Within DFT-r2SCAN, neutral antisite indium on the tin sublattice in tetragonal In2SnTe [I-42d] (32 atoms per supercell) is found to have an avg. 1NN radial relaxation around the defect (+ outward, − inward) of -0.009 angstrom and a largest displacement of a host atom of 0.045 angstrom. A neutral chromium vacancy (14-fold site) in tetragonal Cr8Rh [I4/mmm] (27 atoms per supercell) was studied in DFT-r2SCAN, where its avg. 1NN radial relaxation around the defect (+ outward, − inward) equals -0.008 angstrom and its largest displacement of a host atom equals 0.050 angstrom. A neutral potassium vacancy (14-fold site) in rhombohedral K3Cu3As2 [R-3m] (32 atoms per supercell) was studied in DFT-r2SCAN, where its avg. 1NN radial relaxation around the defect (+ outward, − inward) equals -0.104 angstrom and its largest displacement of a host atom equals 0.522 angstrom. A neutral cadmium vacancy (next to 2 Se and 2 Te) in monoclinic Cd2Zn2SeTe3 [Pm] (32 atoms per supercell) was studied in DFT-r2SCAN, where its avg. 1NN radial relaxation around the defect (+ outward, − inward) equals -0.190 angstrom and its largest displacement of a host atom equals 0.274 angstrom. A neutral Cd vacancy (site 4 of 8) in Cd2SSe [R3m] (48-atom cell) was studied in DFT-r2SCAN, where its avg. 1NN radial relaxation around the defect (+ outward, − inward) equals -0.196 angstrom and its largest displacement of a host atom equals 0.222 angstrom. Within DFT-r2SCAN, a neutral bismuth vacancy in rhombohedral PtAuBi2 [R-3m] (28 atoms per supercell) is found to have an avg. 1NN radial relaxation around the defect (+ outward, − inward) of -0.839 angstrom and a largest displacement of a host atom of 1.021 angstrom. Neutral antisite tellurium on the zinc sublattice (next to 2 S and 2 Se) in orthorhombic Zn4SSe2Te [Amm2] (32 atoms per supercell) was studied in DFT-HSE06, where its avg. 1NN radial relaxation around the defect (+ outward, − inward) equals 0.291 angstrom and its largest displacement of a host atom equals 0.491 angstrom. Within DFT-r2SCAN, neutral antisite germanium on the palladium sublattice (site 1 of 5) in tetragonal Pd12Ag3Ge [P4/mmm] (32 atoms per supercell) is found to have an avg. 1NN radial relaxation around the defect (+ outward, − inward) of -0.041 angstrom and a largest displacement of a host atom of 0.063 angstrom. Neutral antisite chromium on the tungsten sublattice in orthorhombic WCrB [Pnma] (24 atoms per supercell) was studied in DFT-r2SCAN, where its avg. 1NN radial relaxation around the defect (+ outward, − inward) equals -0.039 angstrom and its largest displacement of a host atom equals 0.040 angstrom. A neutral Sb-on-Te antisite (next to 3 Ge and 3 Sb) in InSbGeTe4 [R3m] (28-atom cell) was studied in r2SCAN+rVV10, where its avg. 1NN radial relaxation around the defect (+ outward, − inward) equals -0.079 angstrom and its largest displacement of a host atom equals 0.123 angstrom. Within DFT-r2SCAN, a neutral oxygen vacancy (3-fold site) in rhombohedral Sc6BiO12 [R-3] (38 atoms per supercell) is found to have an avg. 1NN radial relaxation around the defect (+ outward, − inward) of 0.189 angstrom and a largest displacement of a host atom of 0.448 angstrom. A neutral nitrogen vacancy (site 3 of 3) in tetragonal Hf4ZrC2N3 [I4mm] (50 atoms per supercell) was studied in DFT-r2SCAN, where its avg. 1NN radial relaxation around the defect (+ outward, − inward) equals 0.039 angstrom and its largest displacement of a host atom equals 0.064 angstrom. Within DFT-HSE06, neutral antisite zinc on the magnesium sublattice in orthorhombic MgZnS2 [Pna21] (32 atoms per supercell) is found to have an avg. 1NN radial relaxation around the defect (+ outward, − inward) of -0.073 angstrom and a largest displacement of a host atom of 0.081 angstrom. A neutral germanium vacancy in tetragonal SrPdRuGe2 [I-4m2] (25 atoms per supercell) was studied in DFT-r2SCAN, where its avg. 1NN radial relaxation around the defect (+ outward, − inward) equals -0.001 angstrom and its largest displacement of a host atom equals 0.125 angstrom. Within DFT-r2SCAN, neutral antisite aluminum on the chromium sublattice in rhombohedral Mn2Cr3AlSe8 [R-3m] (28 atoms per supercell) is found to have an avg. 1NN radial relaxation around the defect (+ outward, − inward) of 0.002 angstrom and a largest displacement of a host atom of 0.012 angstrom. Neutral antisite scandium on the silver sublattice in tetragonal Sc2AgSi2 [P4/mbm] (30 atoms per supercell) was studied in DFT-r2SCAN, where its avg. 1NN radial relaxation around the defect (+ outward, − inward) equals -0.005 angstrom and its largest displacement of a host atom equals 0.166 angstrom.